Simulation summary

Compound; Case; Method; Remark; Result
gaseous Hf(NH2)CpCl2; -; ωB97X-D3(BJ); -; dipole moment 4.13 D
gaseous GeMe3(CH2Ph); -; PBE0-D3(BJ); -; "dipole moment 0.75 D; HOMO energy -6.50 eV; computed HOMO-LUMO gap 6.22 eV; zero-point energy 600.7 kJ/mol; standard entropy at 298 K 484 J/(mol K); harmonic wavenumber of the strongest infrared band 835 cm-1"
gaseous [Mg(NHtBu)2]2; -; PBE0-D3(BJ); -; "dipole moment 1.20 D; HOMO energy -5.29 eV; computed HOMO-LUMO gap 4.70 eV; zero-point energy 1448.5 kJ/mol; standard entropy at 298 K 800 J/(mol K); harmonic wavenumber of the strongest infrared band 3117 cm-1"
pair of neutral Br and Ir atoms in vacuum; lowest electronic state found, positive if the Ir end is positive; scalar-relativistic r2SCAN; -; "dipole moment (1.4 Å apart) 0.16 D; dipole moment (1.5 Å apart) 0.20 D; dipole moment (1.6 Å apart) 0.22 D; dipole moment (1.8 Å apart) 0.38 D; dipole moment (2 Å apart) 0.83 D; dipole moment (2.2 Å apart) 1.94 D"
gaseous ScMe2; name: dimethylscandium; ωB97M-V without VV10//ωB97X-D3(BJ); -; dipole moment 2.38 D
gaseous Zn(CH3N(CH3)NH)(C2H5); -; ωB97X-D3(BJ); -; dipole moment 0.68 D
gaseous Ta(N(CH3)2)5; -; PBE0-D3(BJ); -; "dipole moment 0.73 D; HOMO energy -5.48 eV; computed HOMO-LUMO gap 5.19 eV; zero-point energy 1076.7 kJ/mol; standard entropy at 298 K 671 J/(mol K)"
gaseous Si(OSiH3)3; -; ωB97X-D3(BJ); -; dipole moment 0.33 D
gaseous CuBr; -; PBE0-D3(BJ); -; "dipole moment 4.65 D; HOMO energy -7.24 eV; computed HOMO-LUMO gap 4.27 eV; zero-point energy 1.9 kJ/mol; standard entropy at 298 K 248 J/(mol K); harmonic wavenumber of the strongest infrared band 310 cm-1"
gaseous AlCl(SMe); name: chloro(methanethiolato)aluminium; ωB97M-V without VV10//ωB97X-D3(BJ); -; dipole moment 0.38 D
pair of neutral Y and Mo atoms in vacuum; lowest electronic state found, positive if the Mo end is positive; scalar-relativistic r2SCAN; -; "dipole moment (0.3 Å apart) -1.46 D; dipole moment (0.35 Å apart) 1.64 D; dipole moment (0.4 Å apart) 3.72 D; dipole moment (0.45 Å apart) 0.57 D; dipole moment (0.5 Å apart) 0.61 D; dipole moment (0.6 Å apart) 0.32 D"
gaseous [Zn(NCO)2]2; -; PBE0-D3(BJ); -; "dipole moment 0.01 D; HOMO energy -8.44 eV; computed HOMO-LUMO gap 6.74 eV; zero-point energy 143.4 kJ/mol; standard entropy at 298 K 556 J/(mol K); harmonic wavenumber of the strongest infrared band 2356 cm-1"
gaseous SnCl2(NH2); name: amidodichlorotin; ωB97M-V without VV10//ωB97X-D3(BJ); -; dipole moment 3.73 D
gaseous SiH3OCH3; -; PBE0-D3(BJ); -; "dipole moment 1.08 D; HOMO energy -8.21 eV; computed HOMO-LUMO gap 8.01 eV; zero-point energy 175.9 kJ/mol; standard entropy at 298 K 297 J/(mol K)"
gaseous AlMe2(nBu); -; PBE0-D3(BJ); -; "dipole moment 0.90 D; HOMO energy -6.96 eV; computed HOMO-LUMO gap 6.67 eV; zero-point energy 505.6 kJ/mol; standard entropy at 298 K 436 J/(mol K); harmonic wavenumber of the strongest infrared band 746 cm-1"
gaseous ZrCl4; name: zirconium tetrachloride; ωB97M-V without VV10//ωB97X-D3(BJ); -; dipole moment 0.01 D
gaseous Cr(acac)3; name: tris(acetylacetonato)chromium; ωB97M-V without VV10//ωB97X-D3(BJ); -; dipole moment 0.13 D
pair of neutral Zr and Cd atoms in vacuum; lowest electronic state found, positive if the Cd end is positive; scalar-relativistic r2SCAN; -; "dipole moment (0.3 Å apart) -1.62 D; dipole moment (0.35 Å apart) -2.86 D; dipole moment (0.4 Å apart) -0.36 D; dipole moment (0.45 Å apart) -1.32 D; dipole moment (0.5 Å apart) -2.69 D; dipole moment (0.6 Å apart) -4.83 D"
pair of neutral Ga and Sn atoms in vacuum; lowest electronic state found, positive if the Sn end is positive; scalar-relativistic r2SCAN; -; "dipole moment (0.7 Å apart) -4.14 D; dipole moment (0.8 Å apart) -1.47 D; dipole moment (0.9 Å apart) -0.41 D; dipole moment (1 Å apart) 0.01 D; dipole moment (1.1 Å apart) 0.02 D; dipole moment (1.2 Å apart) 0.02 D"
an isolated pair of neutral Be and Ru atoms; lowest electronic state found, positive if the Ru end is positive; scalar-relativistic r2SCAN; -; "dipole moment (1.5 Å apart) 1.45 D; dipole moment (1.6 Å apart) 1.54 D; dipole moment (1.8 Å apart) 1.74 D"
an isolated pair of neutral Ga and Os atoms; lowest electronic state found, positive if the Os end is positive; scalar-relativistic r2SCAN; -; "dipole moment (0.35 Å apart) 4.40 D; dipole moment (0.4 Å apart) -2.13 D; dipole moment (0.45 Å apart) -1.48 D; dipole moment (0.5 Å apart) -0.06 D; dipole moment (0.6 Å apart) 2.18 D; dipole moment (0.7 Å apart) 1.73 D"
gaseous RuH(CH3)(NH2)Cp(CO); -; ωB97X-D3(BJ); a species has a lower, rearranged form; dipole moment 2.53 D
gaseous PH2(NHMe); -; PBE0-D3(BJ); -; "dipole moment 1.58 D; HOMO energy -7.04 eV; computed HOMO-LUMO gap 6.73 eV; zero-point energy 189.9 kJ/mol; standard entropy at 298 K 293 J/(mol K); harmonic wavenumber of the strongest infrared band 2290 cm-1"
pair of neutral Y and Rh atoms in vacuum; lowest electronic state found, positive if the Rh end is positive; scalar-relativistic r2SCAN; -; "dipole moment (0.3 Å apart) 1.51 D; dipole moment (0.35 Å apart) 4.62 D; dipole moment (0.4 Å apart) -1.26 D; dipole moment (0.45 Å apart) 1.76 D; dipole moment (0.5 Å apart) -1.36 D; dipole moment (0.6 Å apart) -3.63 D"
gaseous Cd(C11H22N2PSSe)2 (C11H22N2PSSe has SMILES CC(C)P(=S)(N=C([Se-])N1CCCC1)C(C)C); from the crystal with space group P-1, 2 formula units per primitive cell, an ordered model of a disordered crystal; rev-vdW-DF2; -; "dipole moment 0.98 D; mean Cd-S bond length 2.575 Å; mean Cd-Se bond length 2.626 Å"
pair of neutral Sn and Te atoms in vacuum; lowest electronic state found, positive if the Te end is positive; scalar-relativistic r2SCAN; -; "dipole moment (0.35 Å apart) 0.00 D; dipole moment (0.4 Å apart) 0.09 D; dipole moment (0.45 Å apart) 0.63 D; dipole moment (0.5 Å apart) 1.05 D; dipole moment (0.6 Å apart) -0.13 D; dipole moment (0.7 Å apart) 0.61 D"
gaseous NbBr3; -; PBE0-D3(BJ); -; "dipole moment 0.94 D; HOMO energy -6.30 eV; computed HOMO-LUMO gap 2.71 eV; zero-point energy 5.9 kJ/mol; standard entropy at 298 K 384 J/(mol K)"
pair of neutral Mg and Co atoms in vacuum; lowest electronic state found, positive if the Co end is positive; scalar-relativistic r2SCAN; -; "dipole moment (0.15 Å apart) -2.87 D; dipole moment (0.2 Å apart) -2.89 D; dipole moment (0.25 Å apart) -2.87 D; dipole moment (0.3 Å apart) 1.50 D; dipole moment (0.35 Å apart) 1.44 D; dipole moment (0.4 Å apart) 1.30 D"
an isolated pair of neutral V and Sb atoms; lowest electronic state found, positive if the Sb end is positive; scalar-relativistic r2SCAN; -; "dipole moment (2 Å apart) -3.48 D; dipole moment (2.2 Å apart) -3.90 D; dipole moment (2.4 Å apart) -4.05 D"
an isolated pair of neutral Sr and Cd atoms; lowest electronic state found, positive if the Cd end is positive; scalar-relativistic r2SCAN; -; dipole moment (3.5 Å apart) 0.02 D
gaseous Nb(acac)(OMe)4; from the crystal with space group Pbca, 8 formula units per primitive cell, hypothetical packing copied from the Ta analogue; rev-vdW-DF2; -; "dipole moment 4.50 D; mean Nb-O bond length 1.995 Å"
pair of neutral S and Nb atoms in vacuum; lowest electronic state found, positive if the Nb end is positive; scalar-relativistic r2SCAN; -; "dipole moment (0.2 Å apart) 0.65 D; dipole moment (0.25 Å apart) 1.24 D; dipole moment (0.3 Å apart) 0.31 D; dipole moment (0.35 Å apart) -0.37 D; dipole moment (0.4 Å apart) -0.65 D; dipole moment (0.45 Å apart) -1.02 D"